Computed values

| Crystal | Symmetry | Case | Method | Remark | Result |
|---|---|---|---|---|---|
| MnAu3 | - | (100) surface slab, about 8 Å thick, with silver in place of the outermost gold | GGA-PBEsol | - | average nearest-neighbor distance 2.765 Å; thickness d from the bottommost to the topmost atom 6.067 Å; separation between a replacement atom and the closest atom in the rest of the thin film 2.816 Å |
| Mg3Cd3S2Se4 | P3m1 | Sb dopant on a Cd site (next to 3 S and 1 Se), 1/12 substitution | r²SCAN | - | theoretical largest energy gap near the Fermi level 0.683 eV; theoretical E_LUMO − E_HOMO 0.585 eV |
| Mg2PN3 | Cmc21 | Cd substituting for P, 12.5% Cd | DD-r2SCANH | doubtful: the k-mesh, or the interpolation on it, may be too coarse | theoretical E_LUMO − E_HOMO 0.963 eV |
| Sc4Ir2In | R-3m | neutral Sc vacancy (10-fold site), simulation box of 49 atoms | HISS | - | electronic density of states near the Fermi level (within about 0.4 eV) 0.419 states/eV per atom |
| InAsO4 | I4_1/amd | (110) face, t_film = 9.7 Å | r²SCAN | - | EA 5.77 eV |
| Ta2Se | P4/nmm | Lu substituting for Ta (14-fold site), 1 in 16 | rev-vdW-DF2 | - | electronic density of states near the Fermi level (within about 0.4 eV) 0.560 states/eV per atom |
| Pb3SnSe4 | Pmn2_1 | neutral Sn-on-Se antisite defect (site 2 of 3), 32-site supercell, all Δμ = 0 relative to the elemental phases | HSE | doubtful: it includes the strain energy of another functional's geometry | defect formation enthalpy ΔHf 2.66 eV |
| ScCo | Pm-3m | Ir substituting for Co, 1 in 16 | HSE12s | doubtful: the moment doesn't fit the electron count, so bands are partly filled on this k-mesh | theoretical E_LUMO − E_HOMO 0.000 eV; net spin magnetic moment per cell 7.25 μB; maximum atom-resolved spin moment 1.665 μB |
| MoO3-II | P21/m | Gd substituting for Mo, 1 in 8 | rVV10 | - | net spin magnetic moment per cell 4 μB; maximum atom-resolved spin moment 6.748 μB |
| Ba2TaRuO6 | Cmmm | Cl dopant on an O site (next to 2 Ru), 1/18 substitution | LDA | - | electronic density of states near the Fermi level (within about 0.4 eV) 0.273 states/eV per atom; spin polarization around the Fermi energy -1.04 %; net spin magnetic moment per cell 1.833 μB; maximum atom-resolved spin moment 0.679 μB |
| Mg2RhAl3 | P6_3/mmc | - | mTASK | - | electronic density of states near the Fermi level (within about 0.4 eV) 0.332 states/eV per atom |
| Ga6P2AsSb3 | P1 | neutral Ga vacancy (site 3 of 6), 24-site supercell, all Δμ = 0 relative to the elemental phases | r2SCAN+SOC | doubtful: it includes the strain energy of another functional's geometry | defect formation enthalpy ΔHf 2.73 eV |